Calculated properties

trigonal CuMgCrTe3 (space group P3m1) / r2SCAN+rVV10 / E_form -0.49 eV per atom
cubic Ba2NiThO6 (space group Fm-3m) / r2SCAN / mass density 7.64 g/cm^3 / decomposition energy ΔEd (compound minus competing phases) 69 meV/atom / atomisation energy per atom 5.90 eV per atom
monoclinic AlSn2Se5F (space group P2/m) / r2SCAN+rVV10 / mass density 5.22 g/cm^3 / decomposition energy ΔEd (compound minus competing phases) 36 meV/atom / atomisation energy per atom 3.81 eV per atom / density of states at the Fermi energy 0.06 per eV per atom
orthorhombic WFe2CoP2 (space group Pmn21) / r2SCAN with spin-orbit coupling in second variation / orbital magnetic moment of the most magnetic atom (r2SCAN) 0.075 Bohr magnetons
Ag2BiXeF11 (space group C2/c) / HSE06 / calculated minimum direct energy gap 1.36 eV
orthorhombic NiIr2O5 (space group Cmcm) / r2SCAN+U / E_form -0.81 eV per atom
monoclinic Sr2Al2SiO7 (space group P21) / diffusion Monte Carlo on cohesion (with LDA's fixed nodes) / atomisation energy per atom calculated with diffusion QMC 6.33 eV per atom
monoclinic NaOH·H2O (space group C2/m) / r2SCAN+rVV10 / net magnetization 0.00 Bohr magnetons per atom